Calculated properties

- monoclinic HfO2 (space group P21/c), C on O's site, on the O site with 3 Hf neighbours at a mean 2.08 Å, net spin 1 μB at charge +5 and 0 μB at charge +4: DD-r2SCAN (remark: it has rearranged away from the named sites; one charge is never the lowest (negative U); one vibration describes it poorly; the host also self-traps holes; from an extrapolated curve; such barriers missed their lab check, and real ones can be far lower) classical h⁺ capture barrier (CCD curve crossing, q_initial = +4) 0.36 eV, hole capture barrier from Marcus theory (initial charge state +4) 0.10 eV
- β-silicon nitride (space group P6_3/m), N vacancy defect (v_N), N site, CN = 3 (Si), d_avg = 1.74 Å, M = 1 μB (q = 0), 0 μB (q = -1), metastable at q = 0: r2SCAN meta-GGA (remark: such barriers missed their lab check, and real ones can be far lower) Eb,n (classical, CC diagram, q = 0 before capture) 0.65 eV, Marcus-theory energy barrier to electron capture, initial charge 0 0.61 eV, classical h⁺ capture barrier (CCD curve crossing, q_initial = -1) 0.72 eV, hole capture barrier from Marcus theory (initial charge state -1) 0.53 eV
- wurtzite GaN (space group P63mc), Pd on Ga's site, net spin 2 μB at charge -1 and 1 μB at charge -2: HSE06 hybrid DFT (remark: from an extrapolated curve; such barriers missed their lab check, and real ones can be far lower) classical h⁺ capture barrier (CCD curve crossing, q_initial = -2) 2.44 eV
- 4H-silicon carbide, O in an interstitial position (O_i), total magnetic moment 1 μB for q = -1 and 0 μB for q = -2, metastable configuration at q = -1: DD-r2SCAN (remark: one charge is never the lowest (negative U); the carrier changes its orbital on the way; from an extrapolated curve; such barriers missed their lab check, and real ones can be far lower) classical h⁺ capture barrier (CCD curve crossing, q_initial = -2) 0.13 eV
- α-quartz silicon dioxide (space group P3_221), substitutional Cu on the Si site (Cu_Si), overall spin moment 4 μB when the defect charge is +1, 3 μB when it is 0: DD-r2SCAN (remark: the same atoms are lower as another defect; the carrier changes its orbital on the way; from an extrapolated curve; such barriers missed their lab check, and real ones can be far lower) classical h⁺ capture barrier (CCD curve crossing, q_initial = 0) 0.34 eV